Simulation summary

When a (100) slab of ordered Sn0.5Si2Ge1.5C (space group Imm2) (3.5 Å thick layer) is calculated with PBEsol, the surface energy σ is 0.83 J/m^2.
When undoped CdCu2S4Si (orthorhombic, Pmn21) is measured, the band gap is 2.45 eV. We ran HSE12s on a selenium-for-sulfur substitution (Se(S)) (site 1 of 3) in wurtzite-stannite CdCu2S4Si (substituted fraction x = 1/16) and found that its computed largest energy gap near the Fermi level is 2.487 eV and its computed HOMO-LUMO energy gap ΔEHL is 2.487 eV.
When BClN2Zr (space group I-4m2) is calculated with PBEsol, the formation energy per atom is -1.24 eV atom⁻¹.
As measured, USb (Fm-3m) has a formation enthalpy of -139 kJ/mol, or -0.718 eV/atom (298.15 K, direct reaction calorimetry). We ran LDA on B1 uranium antimonide and found that its formation energy per atom is 0.11 eV atom⁻¹.
When a neutral S-on-Mo antisite (site 3 of 3) in a sheet of Ta2Mo3S10 (30-atom cell) is calculated with HISS+SOC, the computed largest energy gap near the Fermi level is 0.839 eV and the computed HOMO-LUMO energy gap ΔEHL is 0.000 eV.
When a (001) slab of Cr2Pt4Rh3 (space group C2/m) (7.6 Å thick layer) is calculated with PBEsol+DMFT (remark: not the ground state), the largest long-lived d-shell local moment in the paramagnetic state is 3.397 Bohr magnetons and the max. instantaneous d moment is 3.692 Bohr magnetons.
We ran HSE06+D3 on a sheet of YAsS4 (space group P-1) (2 layers) and found that its average nearest-neighbor distance is 2.247 Å, its separation of the outermost nuclei along the surface normal is 12.37 Å and its mean interlayer distance is 7.075 Å.
When a (100) slab of Fe3MnNi (space group I4mm) (9.7 Å thick layer) is calculated with r2SCAN, the work function is 3.85 eV.
When Fe3Ni2Pt (space group Cmmm) is calculated with MACE-MPA-0 (machine-learned potential), the formation energy per atom is -0.11 eV atom⁻¹.
We ran HSE06+BSE on a (110) slab of CaNaP (space group F-43m) (4.7 Å thick layer) and found that its binding energy of the lowest zero-momentum exciton is 1.000 eV and its lowest bright exciton energy is 0.995 eV.
We ran r2SCAN on ordered UNI0.5Cl0.5 (space group P4mm) (remark: doubtful) and found that its average DOS within approximately ±0.4 eV of the Fermi level is 0.611 states/eV per atom and its spin polarization around the Fermi energy is 99.84 %.
Measurements on PbSe (cubic, Fm-3m) find a bulk modulus of 47.7 GPa (from single-crystal elastic constants). We ran PBEsol on PbSe (space group P63/mmc) and found that its bulk modulus K is 52 GPa.
We ran r2SCAN on the (100) surface of K2PtAs2 (space group Cmcm) (12.6 Å film) and found that its E_vac − E_CBM is 2.00 eV.
When Nb2ReSe8W (space group Pmm2) is calculated with rVV10, the average DOS within approximately ±0.4 eV of the Fermi level is 0.526 states/eV per atom, the spin polarization around the Fermi energy is 1.56 % and the maximum site-projected spin moment is 0.135 Bohr magnetons.
We ran PBEsol on a (001) slab of Cl3RbSr (space group Pnma) (7.6 Å thick layer) and found that its surface energy σ is 0.25 J/m^2.
We ran LDA on a (110) slab of AlAuS2 (space group P2/c) (12.6 Å thick layer) and found that its VBM depth below vacuum is 6.00 eV.
We ran r2SCAN on a (001) slab of Al2OZr3 (space group P4_132) (5.5 Å thick layer) and found that its VBM depth below vacuum is 3.40 eV.
When a (100) slab of sodium aurate (space group Cmcm) (3.6 Å thick layer) is calculated with HISS, the VBM depth below vacuum is 6.40 eV.
We ran HSE06 on ordered Sn0.375Ge0.625Se0.625Te0.375 (space group Cm) and found that its computed largest energy gap near the Fermi level is 0.967 eV and its computed HOMO-LUMO energy gap ΔEHL is 0.967 eV.
When a neutral S vacancy in Hf2Zr2SSe7 (space group P3m1) (48-atom cell, from the pure elements) is calculated with TM (remark: doubtful: it includes the strain energy of another functional's geometry), the ΔEf is 4.02 eV.
We ran HSE12 on Zr3Pd4Sb2As2 (space group I-42m) and found that its computed VBM–CBM gap is 0.75 eV.
When a neutral Au vacancy (12-fold site) in Au3Al2 (space group R-3m) (35-atom cell, Au-rich) is calculated with r2SCAN, the ΔEf is 0.77 eV.
We ran MS2 on AsCs2PS6 (space group Imm2) and found that its mean atomic volume is 32.7 Å³ per atom.
When P substituting for Se (site 2 of 3) in Pb3SnSSe3 (space group Pmm2) (1 in 12) is calculated with r2SCAN, the avg. dopant–NN distance (6 neighbors) is 2.915 Å.